Calculated properties

low-density a-InGaZnO₄ (ρ = 4.75 g/cm³), Zn atom (bonded to 4 O at 1.98 to 2.10 Å), pristine, quenched model 7; DFT (r2SCAN) (remark: such values missed their lab check; a learned potential made the glass); quadrupole coupling C_Q of ⁶⁷Zn: 13.4 MHz; field-gradient asymmetry η: 0.68